Within PET-OMat-S (machine-learned potential), a neutral missing zinc atom (V_{Zn}) (next to 8 Pd and 4 Zn) in FePd6Zn5 (C2/m) (24-atom cell, μi = μi(pure element)) is found to have a formation energy of 1.52 eV.